Task: estimate the PBE result for Cu₂ZnTiS₄ (Pmn2₁, no. 31) (remark: doubtful: it includes the strain energy of another functional's geometry).
Answer: total energy with respect to the I4̄2m structure 1.39 meV per atom